First-principles data

crystal, space group, functional, ΔH_f [eV atom⁻¹]
Al2WO6, P-31m, DFT-LDA, -3.04